Calculated properties

B3LYP predicts that triclinic AgAuCd₂Ga₂Te₆ (#1) has an energy of mixing from AgCdGaTe3 and AuCdGaTe3 in the Cm structure of 0.183 meV/atom.